{"formula": "monoclinic ZrO2", "sg": "P21/c, No. 14", "case": "interstitial oxygen, charge +1, spin 1/2, about C1 symmetry, nucleus: Zr with 8 O at 2.07 to 2.59 Å, 2.59 Å from the atom with the most spin", "xc": "HSE06 hybrid DFT", "remark": "this charge is never the stable one; the isotropic part is numerically unsure by about 3 MHz; the isotropic part lacks core polarization", "⁹¹Zr isotropic hyperfine coupling constant [MHz]": 3.02}